First-principles data

At the ωB97M-V/C-PCM//B3LYP-D4 level, the aqueous cleavage of the Ga-O bond of Ga(OH)2(H2O)-OZn(OH)(H2O)2 (a cluster model of an oxide of In, Ga, Zn or Sn, such as IGZO or ITO) by HF with H3O⁺ (explicit solvation by 3 extra waters, 1 molar etchant in preassociated form, bond from metal to entering group formed first) (remark: this method missed its lab check; includes the metal's uptake of water; the metal may hold too few waters; forms with a further bridge, which can be much lower, were left out) shows a Gibbs free energy of the reactant complex relative to the separated reactants at 25 °C of -85.2 kJ/mol, a Gibbs free energy of the first transition state (Ga-F bond formation) relative to the separated reactants at 25 °C of -43.8 kJ/mol, a Gibbs free energy of the intermediate (bond intact, new non-water ligand on the metal) relative to the separated reactants at 25 °C of -126.5 kJ/mol, a G_rel of transition state 2 (H transfer and Ga–O bond rupture, 25 °C, zero at the isolated reactants) of -56.7 kJ/mol and a relative Gibbs energy of the post-reaction complex (25 °C, separated reactants as zero) of -105.4 kJ/mol.

At the ωB97M-V/SMD//B3LYP-D4 level, the aqueous cleavage of the As-O bond of As(OH)2-OAs(OH)2 (a cluster model of the native oxide of a III-V compound of As) by acid hydrolysis with H3O⁺ (3 further explicit waters, etchant at 1 mol/L, associative path) (remark: this method missed its lab check; probably too high, as the hydronium must stay beside the bond) shows a Gibbs free energy of the reactant complex relative to the separated reactants at 25 °C of 13.8 kJ/mol, a free energy ΔG of the reaction intermediate referenced to infinitely separated reactants (adduct, 25 °C) of 57.8 kJ/mol and a relative Gibbs energy of the post-reaction complex (25 °C, separated reactants as zero) of 22.8 kJ/mol.

At the LC-ωPBE-D3(BJ)/SMD//B3LYP-D4 level, the aqueous cleavage of the Hf-O bond of Hf(OH)3-OSi(OH)3 (a cluster model of a silicate of Hf) by water (extra explicit H2O: 3, medium: pure water, reaction: hydrolysis) (remark: this method missed its lab check; includes the metal's uptake of water; the metal may hold too few waters; forms with a further bridge, which can be much lower, were left out) shows a Gibbs free energy of the reactant complex relative to the separated reactants at 25 °C of -38.1 kJ/mol, a free energy barrier to Hf–O bond breaking measured from the isolated reactants at 25 °C of 11.4 kJ/mol and a relative Gibbs energy of the post-reaction complex (25 °C, separated reactants as zero) of -21.8 kJ/mol.

According to LC-ωPBE-D3(BJ)/SMD//B3LYP-D4, Ge–Ge scission by HF in aqueous media (germanium modeled as the GeH(GeH₃)(OH)–GeH₃ cluster) (reactants plus 3 explicit H2O, etchant conc. 1 M, direct non-adduct route) (remark: this method missed its lab check) has a Gibbs free energy of the reactant complex relative to the separated reactants at 25 °C of 16.8 kJ/mol, a free energy of activation (ΔG‡) measured from the separate reactants for Ge-Ge bond rupture accompanied by Ge-F bond formation and 2 hydrogen transfers at 25 °C of 148.9 kJ/mol and a relative Gibbs energy of the post-reaction complex (25 °C, separated reactants as zero) of 7.0 kJ/mol.

At the ωB97M-V/SMD//B3LYP-D4 level, the aqueous cleavage of the Si-Br bond of Si(SiH3)3-Br (a cluster model of silicon after a halogen's etch) by OH⁻ (3 further explicit waters, etchant at 1 mol/L, direct path with no adduct) (remark: this method missed its lab check) shows a Gibbs free energy of the reactant complex relative to the separated reactants at 25 °C of 38.5 kJ/mol and a relative Gibbs energy of the post-reaction complex (25 °C, separated reactants as zero) of -86.9 kJ/mol.

According to ωB97M-V/SMD//B3LYP-D4, the aqueous cleavage of the P-O bond of PH(O)(OCH2CH3)-OCH2CH3 by OH⁻ (3 further explicit waters, etchant at 1 mol/L, associative path) (remark: this method missed its lab check) has a Gibbs free energy of the reactant complex relative to the separated reactants at 25 °C of 29.8 kJ/mol, a Gibbs free energy of the first transition state (P-O bond formation) relative to the separated reactants at 25 °C of 66.4 kJ/mol, a free energy ΔG of the reaction intermediate referenced to infinitely separated reactants (adduct, 25 °C) of 43.6 kJ/mol, a free energy of the second transition state (P–O bond breaking and 2 hydrogen transfers) with respect to the isolated reactants at 25 °C of 52.9 kJ/mol and a relative Gibbs energy of the post-reaction complex (25 °C, separated reactants as zero) of -67.1 kJ/mol.

According to PBE0-D3(BJ)/SMD//B3LYP-D4, the aqueous cleavage of the Si-N bond of Si(OH)3-NHSiH3 (a cluster model of silicon nitride) by H2PO4⁻ (3 further explicit waters, etchant at 1 mol/L, associative path) (remark: this method missed its lab check) has a Gibbs free energy of the reactant complex relative to the separated reactants at 25 °C of -2.3 kJ/mol, a G(TS1) − G(separated reactants) for Si–O bond formation with H transfer at 25 °C of 58.1 kJ/mol, a free energy ΔG of the reaction intermediate referenced to infinitely separated reactants (adduct, 25 °C) of 0.8 kJ/mol, a Gibbs free energy change ΔG on going from the separated reactants to the second TS (Si–N scission) at 25 °C of 6.7 kJ/mol and a relative Gibbs energy of the post-reaction complex (25 °C, separated reactants as zero) of -32.4 kJ/mol.

At the ωB97M-V/SMD//B3LYP-D4 level, Si–O bond cleavage by HF in the low-k organosilicate cluster model Si(CH₃)₂F-OSiH₃ in aqueous solution (extra explicit waters: 3, etchant: 1 M, mechanism: associative) (remark: this method missed its lab check) shows a Gibbs free energy of the reactant complex relative to the separated reactants at 25 °C of 31.5 kJ/mol, a relative Gibbs free energy of TS1 (Si-F bond forming and 2 H transfers, 25 °C, separated reactants set to zero) of 65.5 kJ/mol, a free energy ΔG of the reaction intermediate referenced to infinitely separated reactants (adduct, 25 °C) of 65.2 kJ/mol, a G_rel of transition state 2 (H transfer and Si–O bond rupture, 25 °C, zero at the isolated reactants) of 68.8 kJ/mol and a relative Gibbs energy of the post-reaction complex (25 °C, separated reactants as zero) of 20.3 kJ/mol.

According to LC-ωPBE-D3(BJ)/SMD//B3LYP-D4, Si-N bond scission by aqueous H₂SO₄ in SiF₃-NHSiH₃ (a model cluster for Si3N4) (with 3 extra water molecules treated explicitly, 1 mol L⁻¹ preassembled etchant, via an associative pathway) (remark: this method missed its lab check) has a Gibbs free energy of the reactant complex relative to the separated reactants at 25 °C of 32.9 kJ/mol, a Gibbs free energy of the first transition state (Si-O bond formation) relative to the separated reactants at 25 °C of 43.9 kJ/mol, a free-energy difference at 25 °C (first intermediate, an adduct, minus separated reactants) of 31.0 kJ/mol, a relative free energy of the second transition structure (H transfer) at 25 °C, with the sum of the isolated reactants set to zero of 31.9 kJ/mol, a relative Gibbs energy of the adduct INT2 (25 °C, separated reactants as zero) of -4.2 kJ/mol and a relative Gibbs energy of the post-reaction complex (25 °C, separated reactants as zero) of -36.9 kJ/mol.

At the ωB97M-V/SMD//B3LYP-D4 level, the combined attack of HF and H₃O⁺ on a ZrF₃-OZr(OH)₃ cluster representing ZrO₂ with Zr–O bond rupture in aqueous medium (explicit solvation by 3 extra waters, 1 molar etchant in preassociated form, bond from metal to entering group formed first) (remark: this method missed its lab check; includes the metal's uptake of water; the metal may hold too few waters; forms with a further bridge, which can be much lower, were left out) shows a Gibbs free energy of the reactant complex relative to the separated reactants at 25 °C of -144.1 kJ/mol, a Gibbs free energy of the first transition state (Zr-F bond formation) relative to the separated reactants at 25 °C of -104.4 kJ/mol, a relative Gibbs energy of intermediate 1 (bond intact, new group other than H2O on the metal center, 25 °C, separated reactants = 0) of -180.7 kJ/mol, a G(TS2, 2 H transfers) − G(separated reactants) at 25 °C of -131.6 kJ/mol, a Gibbs free energy change at 25 °C from the separated reactants to the second intermediate, with the bond intact and a new non-water ligand on the metal center of -142.1 kJ/mol and a ΔG‡ for Zr-O bond cleavage via TS3 measured from the separated reactants at 25 °C of -120.9 kJ/mol.

At the ωB97M-V/SMD//B3LYP-D4 level, Si-N bond breaking by H2O (HF-assisted, aqueous, Si3N4 cluster model Si(NH₂)₃-NHSiH₃) (extra explicit waters: 3, etchant: 1 M, mechanism: associative) (remark: this method missed its lab check) shows a Gibbs free energy of the reactant complex relative to the separated reactants at 25 °C of -3.9 kJ/mol, a Gibbs free energy of the first transition state (Si-O bond formation) relative to the separated reactants at 25 °C of 26.1 kJ/mol, a free-energy difference at 25 °C (first intermediate, an adduct, minus separated reactants) of 20.9 kJ/mol, a relative Gibbs energy of the adduct INT2 (25 °C, separated reactants as zero) of -5.6 kJ/mol, a TS3 free energy referenced to the free reactants (H transfer, 25 °C) of 18.0 kJ/mol and a ΔG(INT3, adduct) vs. separated reactants at 25 °C of -24.5 kJ/mol.

At the r²SCAN-D4/SMD//B3LYP-D4 level, Ta-N bond breaking at the oxidized surface of tantalum nitride (modeled by the cluster TaO(OH)₂-NHTaO(OH)₂) by an aqueous F⁻ etchant (extra explicit waters: 3, etchant: 1 M, path: new group binds to the metal first) (remark: this method missed its lab check; includes the metal's uptake of water; the metal may hold too few waters; forms with a further bridge, which can be much lower, were left out) shows a Gibbs free energy of the reactant complex relative to the separated reactants at 25 °C of -78.8 kJ/mol, a G(TS1) − G(separated reactants) for Ta–F bond formation with H transfer at 25 °C of -71.9 kJ/mol, a Gibbs free energy of the intermediate (bond intact, new non-water ligand on the metal) relative to the separated reactants at 25 °C of -148.3 kJ/mol, a Gibbs free energy change ΔG on going from the separated reactants to the second TS (Ta–N scission) at 25 °C of -103.8 kJ/mol and a relative Gibbs energy of the post-reaction complex (25 °C, separated reactants as zero) of -171.3 kJ/mol.